Simulation summary

| compound | system | theory | remark | result |
|---|---|---|---|---|
| Si(100)-(2×1):H,NH2 (one of each per dimer, NH2 at the same end of every dimer in a row) | band of the umbrella of CH3 bonded to N (3 modes per cell) at the reacting site after the step N-H* + Hf(NEtMe)4 → N-Hf(NEtMe)3* + HNEtMe, 1.2 nm² cell | GGA-PBEsol | not checked against measurements; the product may have lower forms; rough, from few k-points | total in-plane IR intensity per cell (both components added) 14 km/mol |
| amorphous SiO2 surface with 4.1 OH groups per nm² | band of the skeletal bend at CH bonded to two C and Ru (mixed with the bend of CH bonded to two C and Ru; skeletal bend at Ru bonded to five C and two O; one mode per cell) at the reacting site before the step O-H* + O-Ru(C5H5)* → (O)2Ru* + CpH (earlier: RuCp2 binds at O-H and loses Cp as CpH), 1.5 nm² cell | r2SCAN+rVV10 | not checked against measurements; one small patch, and a learned potential made the glass | IR intensity per cell with the field normal to the surface 0.1 km/mol |
| β-Si3N4(0001) surface terminated with 6.0 NH2 and 6.0 NH per nm² | band of the rock of CH3 bonded to Si (the lower in wavenumber of 2 such; one mode per cell) at the reacting site after the step N-H* + SiMe3(NMe2) → N-SiMe2(NMe2)* + CH4, 1.5 nm² cell | GGA-PBEsol | not checked against measurements; the product may have lower forms | IR intensity per cell with the field normal to the surface 1.0 km/mol |
| (-111) facet of monoclinic HfO2 hydroxylated to 2.3 terminal and 2.3 bridging OH sites per nm² | band of the S-O stretch of O bonded to S (one mode per cell) at the reacting site after the step OH* + MeSO3H → O3SMe* + H2O, 1.3 nm² cell | GGA-PBEsol | not checked against measurements; the product may have lower forms; rough, from few k-points | total in-plane IR intensity per cell (both components added) 360 km/mol |